First-principles data

| compound | case | functional | remark | C_Q(¹⁷O) [MHz] |
|---|---|---|---|---|
| amorphous-phase InGaZnO4 | O atom (bonded to 3 In and 1 Zn at 1.92 to 2.32 Å), undefected host, quenched structure no. 2 | LAK on r2SCAN geometries | such values missed their lab check; a learned potential made the glass | 4.59 |